Computed values

epsilon carbide (Fe3C) | LDA | N(E) within ~0.2 eV of EF 0.844 states/eV per atom | spin polarisation of the electronic states near the Fermi level -29.77 % | max. atomic spin moment ms 1.811 Bohr magnetons
orthorhombic Pt4NiAl2Ge3 (Amm2, orthorhombic) | r2SCAN | N(E) within ~0.2 eV of EF 0.356 states/eV per atom
cubic CrRuFeGa (F-43m, cubic) | r2SCAN | N(E) within ~0.2 eV of EF 0.772 states/eV per atom | average electron speed at the Fermi level 2.124 10⁵ m/s | spin polarisation of the electronic states near the Fermi level -32.31 % | max. atomic spin moment ms 2.384 Bohr magnetons
NiFe2Se4 (C2/m), -0.75% biaxial strain in the (001) plane | LDA | N(E) within ~0.2 eV of EF 0.998 states/eV per atom | spin polarisation of the electronic states near the Fermi level -40.28 % | max. atomic spin moment ms 1.879 Bohr magnetons
hexagonal LuTe (P-6m2, hexagonal) | OFR2 | N(E) within ~0.2 eV of EF 1.006 states/eV per atom | average electron speed at the Fermi level 3.701 10⁵ m/s
Li2PbSi (F-43m) | WC | N(E) within ~0.2 eV of EF 0.354 states/eV per atom | average electron speed at the Fermi level 5.942 10⁵ m/s
tetragonal Y2Li2In (P4/mbm, tetragonal), at the lattice parameters of Y2Cu2In | PBEsol | N(E) within ~0.2 eV of EF 1.234 states/eV per atom
CaPdMn (Imma) | PBEsol (remark: not the ground state) | N(E) within ~0.2 eV of EF 0.730 states/eV per atom | spin polarisation of the electronic states near the Fermi level -44.16 % | Hill-averaged shear modulus GH 38.48 GPa | Young's modulus (Voigt–Reuss–Hill average) 99.42 GPa | max. atomic spin moment ms 3.567 Bohr magnetons | ν_VRH 0.292
monoclinic Ca2Hg3Cu2 (C2/m, monoclinic) | AM05 | N(E) within ~0.2 eV of EF 0.436 states/eV per atom
MoPt3 (Pmmm) | PBEsol | N(E) within ~0.2 eV of EF 0.705 states/eV per atom | average electron speed at the Fermi level 5.346 10⁵ m/s | Hill-averaged shear modulus GH 142.0 GPa | Young's modulus (Voigt–Reuss–Hill average) 367.6 GPa | energy relative to the Pmmn phase 27.38 meV per atom | ν_VRH 0.295
Ag2Cu2Al (Imm2), -3% uniaxial strain along [100], other dimensions held | LDA | N(E) within ~0.2 eV of EF 0.268 states/eV per atom
tetragonal CoPdSi (P4/nmm, tetragonal) | HSE06 | N(E) within ~0.2 eV of EF 0.302 states/eV per atom
cubic TiCo5 (F-43m, cubic), (001)-plane biaxial strain: +1.5% | PBEsol (remark: doubtful) | N(E) within ~0.2 eV of EF 1.240 states/eV per atom | spin polarisation of the electronic states near the Fermi level -67.70 % | max. atomic spin moment ms 1.667 Bohr magnetons | magnetocrystalline anisotropy per atom (positive favours an easy axis over an easy plane) -0.032 meV per atom | uniaxial magnetocrystalline anisotropy constant Ku (positive for easy axis) -0.450 MJ/m³ | orbital moment of the most magnetic element 0.066 Bohr magnetons
trigonal Mo2CrNbN4 (P-3m1, trigonal) | TM | N(E) within ~0.2 eV of EF 0.451 states/eV per atom
cubic IrRu7 (Fm-3m, cubic), at the lattice parameters of IrCo7 | r2SCAN | N(E) within ~0.2 eV of EF 0.733 states/eV per atom
tetragonal ordered W2.5Mo0.5Ni (P-4m2, tetragonal) | LDA | N(E) within ~0.2 eV of EF 1.064 states/eV per atom
tetragonal PbZnS2 (P4/mmm, tetragonal) | SOGGA | N(E) within ~0.2 eV of EF 0.194 states/eV per atom | average electron speed at the Fermi level 7.779 10⁵ m/s | Hill-averaged shear modulus GH 32.43 GPa | Young's modulus (Voigt–Reuss–Hill average) 84.45 GPa | c11 111.5 GPa | c12 66.53 GPa
tetragonal Fe7Pd (I4/mmm, tetragonal) | N12 | N(E) within ~0.2 eV of EF 0.904 states/eV per atom | spin polarisation of the electronic states near the Fermi level -34.28 % | max. atomic spin moment ms 2.590 Bohr magnetons
tetragonal Zr5MoCu2 (I4/mmm, tetragonal), at the lattice parameters of Ti5MoCu2 | vdW-DF-C09 | N(E) within ~0.2 eV of EF 0.892 states/eV per atom
hexagonal ScPdSn (P-62m, hexagonal), +2% [0001] uniaxial strain | PBEsol | N(E) within ~0.2 eV of EF 0.344 states/eV per atom | E_strain 1.475 meV per atom | uniaxial stress (tension positive) 1.248 GPa
cubic CoPd7 (Fm-3m, cubic) | HSE12 | N(E) within ~0.2 eV of EF 0.382 states/eV per atom | spin polarisation of the electronic states near the Fermi level -63.10 % | Hill-averaged shear modulus GH 60.39 GPa | Young's modulus (Voigt–Reuss–Hill average) 161.8 GPa | c11 219.3 GPa | c12 142.3 GPa
trigonal IrPt4Ag3 (P3m1, trigonal), (0001)-plane biaxial strain: +1.5% | PBEsol | N(E) within ~0.2 eV of EF 1.309 states/eV per atom | spin polarisation of the electronic states near the Fermi level 0.81 % | E_strain 7.676 meV per atom | mean in-plane stress (negative in compression) 5.013 GPa
monoclinic La4VP2Se (P2/m, monoclinic) | HSE06 (remark: not the ground state) | N(E) within ~0.2 eV of EF 0.383 states/eV per atom | spin polarisation of the electronic states near the Fermi level 10.73 % | Hill-averaged shear modulus GH 28.91 GPa | Young's modulus (Voigt–Reuss–Hill average) 74.74 GPa | max. atomic spin moment ms 3.467 Bohr magnetons | ν_VRH 0.293
Ti5Ga (Cmmm), on the lattice of Ti5Sn | r2SCAN+SOC | N(E) within ~0.2 eV of EF 1.307 states/eV per atom